Computed values

r2SCAN meta-GGA predicts that the (001) surface of LaRhIn2 [Cmcm] (ending in In over LaRh) has an isotropic part of the surface stress tensor (positive for tension) of 0.8 N/m.

HSE06 hybrid DFT gives a substitutional chlorine impurity at the oxygen site in LuY$_{3}$O$_{6}$ [C2, monoclinic] (4c (0.14, 0.38, 0.26)) (remark: further charges may be stable) a (+1/0) charge transition level above the VBM of 4.90 eV and a (+1/0) charge transition level below the CBM of 0.69 eV.

r2SCAN+rVV10 with HSE06 band edges predicts that hydrogen in an interstitial position in In$_{3}$AlAs$_{4}$ [P-43m, cubic] has a (+1/−1) charge transition level above the VBM of 0.81 eV and a (+1/−1) charge transition level below the CBM of 0.23 eV.

HSE06 hybrid DFT gives a (11-20)-oriented Ba$_{3}$Sr$_{3}$As$_{2}$P$_{4}$ surface [P-62m, hexagonal] (terminated by a half-occupied layer of Sr over 2 Ba, from the bulk band edges) an EA of 1.70 eV.